Sc2ZrRu [Imm2, #44] / r2SCAN meta-GGA / interband ε2 (3 eV): 15 / interband ε2 (5 eV): 9.2
C8H6Br2O2 [P2_1/c, #14] / r²SCAN+rVV10 / electron mass (along b): 1.5 m_e / electron mass (at 13° from a): 1.5 m_e / electron mass (at 13° from the normal to the ab plane): 4.5 m_e
ZrHg2In [P4/mmm, #123] / r2SCAN meta-GGA / states at the Fermi level per eV per atom of its element (Zr 4d): 0.98 / states at the Fermi level per eV per atom of its element (Hg 5d): 0.021 / states at the Fermi level per eV per atom of its element (In 5s): 0.008 / states at the Fermi level per eV per atom of its element (In 5p): 0.16
CaInGaBi [Pmmm, #47] / r²SCAN+rVV10 / volume: 25.6 Å³/atom
C18H15Cl3PSb [P-1, #2] / r²SCAN+rVV10 / energy of formation: -0.10 eV/atom
Y3Fe4CmO12 [Pm, #6] / r²SCAN+U / electrons per atom (filled shells, Cm 5f): 7.1 / band centre from the valence band top (filled shells, Cm 5f): -0.73 eV / electrons per atom (filled shells, O 2p): 5.0 / band centre from the valence band top (filled shells, O 2p): -2.68 eV
NaCuTiO3 [Pnma, #62] / HSE06 hybrid DFT / calculated least direct gap: 3.19 eV / calculated band gap with spin-orbit coupling: 2.93 eV
SrPd2SnAs [P4/nmm, #129] / r2SCAN meta-GGA / electrons per atom (filled shells, As 4s): 1.7 / band centre from the Fermi level (filled shells, As 4s): -11.09 eV / electrons per atom (filled shells, As 4p): 3.8 / band centre from the Fermi level (filled shells, As 4p): -3.34 eV
Y2MgPt2 [Immm, #71] / r2SCAN meta-GGA (remark: metallic, and in good metals electrons carry most of the heat) / bulk over shear modulus: 2.75 / longitudinal sound speed: 4.09 km/s / transverse sound speed: 2.03 km/s / mean sound speed: 2.27 km/s / Debye temperature: 243 K / minimum lattice thermal conductivity: 0.59 W/(m K)
CdNi(TeO3)2 [P1, #1] / HSE06 hybrid DFT / sizes of the largest moments within atomic spheres (Ni): 1.72 μB
Zr4BiSbP2 [P-6m2, #187] / r2SCAN meta-GGA / permittivity at 633 nm (ε1): 5.7 / permittivity at 633 nm (ε2): 17
ScAm2NbO7 [Imma, #74] / r2SCAN meta-GGA / energy above hull: 3 meV/atom / cohesive energy: 6.53 eV/atom / density: 8.42 g/cm³ / formation energy with spin-orbit coupling: -3.375 eV/atom
CsTlMoBr6 [P-31c, #163] / r²SCAN+U+rVV10 / mean electron mass: 9.50 m_e
MgCrSi2O6 [P2_1/c, #14] / r²SCAN+U / nearest neighbours (Si–O): 1.58 Å / nearest neighbours (Mg–O): 1.96 Å / nearest neighbours (Cr–O): 2.04 Å
silica [Pna2_1, #33] / r²SCAN+SOC / valence spin splitting: 8 meV / valence spin splitting coefficient α: 0.05 eV Å / conduction spin splitting: 0.00 meV
Gd2S3-type yttrium oxide [Pnma, #62] / r2SCAN meta-GGA / electron mass (along a): 0.68 m_e / electron mass (along c): 0.68 m_e / electron mass (along b): 0.73 m_e
TiMn6Ge6 [P6/mmm, #191] / r2SCAN meta-GGA / mean Bader charge (Ti): 1.36 e / mean Bader charge (Mn): 0.27 e / mean Bader charge (Ge): -0.50 e
BaAg2TiO4 [I222] / HSE06 hybrid DFT / calculated least direct gap: 3.29 eV / calculated band gap with spin-orbit coupling: 2.02 eV
4H-germanium / r2SCAN meta-GGA / energy of formation: 0.01 eV/atom
Mg2RhSn2 [C2/m, #12] / r2SCAN meta-GGA / bulk modulus: 63 GPa
Y3NiGa2Al3 [P-62m, #189] / r2SCAN meta-GGA / wavelength (dip in reflectance): 430 nm / reflectance (dip in reflectance): 46 %
Cs2Sb2Se5 [P-1, #2] / r²SCAN+rVV10 / energy above hull: 74 meV/atom / cohesive energy: 2.99 eV/atom / density: 4.72 g/cm³ / formation energy with spin-orbit coupling: -0.691 eV/atom
C20H26O16Zn2 [P-1, #2] / r²SCAN+rVV10 / hole mass (at 8° from a): 2.2 m_e / hole mass (at 4° from b): 15 m_e
KAgHgSe2 [C2/m] / HSE06 hybrid DFT / calculated band gap: 0.93 eV